{"compound": "cubic Ca4Ir", "space_group": "Pm-3m, no. 221", "system": "Fe-on-Ir substitution, 1/8 substitution", "method": "HSE06", "density of states within about 0.4 eV of the Fermi level [states/eV per atom]": 0.522, "spin polarisation near the Fermi level [%]": -0.06, "largest spin moment on one atom [μB]": 3.079}
{"compound": "tetragonal HfTa4Si3(101) slab", "space_group": "I4/mcm, no. 140", "system": "d_slab = 11.3 Å", "method": "r2SCAN", "density of states within about 0.2 eV of the Fermi level [states/eV per atom]": 0.585}
{"compound": "tetragonal SrPdRuGe2", "space_group": "I-4m2, no. 119", "system": "neutral Ge-site vacancy, 25-site supercell", "method": "PBEsol", "density of states within about 0.4 eV of the Fermi level [states/eV per atom]": 0.486}
{"compound": "trigonal Hf2ZrSeTe5", "space_group": "P3m1, no. 156", "system": "Y-on-Hf substitution (next to 3 Se and 3 Te), doped with 12.5% yttrium", "method": "LDA", "density of states within about 0.4 eV of the Fermi level [states/eV per atom]": 0.247}
{"compound": "tetradymite-type Bi2Se2Te", "system": "Al-on-Bi substitution, 1/14 substitution", "method": "LDA", "remark": "doubtful: it includes the strain energy of another functional's geometry", "substitution energy [eV]": -0.62}
{"compound": "tetragonal Zr2Nb2Pd(101) slab", "space_group": "I4/mmm, no. 139", "system": "d_slab = 6.5 Å", "method": "PBEsol", "work function [eV]": 3.44}
{"compound": "tetragonal FeRh2Pt", "space_group": "P4/mmm, no. 123", "system": "neutral Pt-site vacancy, 32-site supercell", "method": "r2SCAN", "density of states within about 0.4 eV of the Fermi level [states/eV per atom]": 0.805, "spin polarisation near the Fermi level [%]": -0.07, "net spin moment of the cell [μB]": 34.94, "largest spin moment on one atom [μB]": 3.448}
{"compound": "rhombohedral Hf2CSn", "space_group": "R3m, no. 160", "system": "neutral Hf-site vacancy (site 1 of 2), 28-site supercell", "method": "r2SCAN", "mean outward shift of the defect site's first shell of neighbours [Å]": 0.100, "largest shift of a host atom [Å]": 0.101}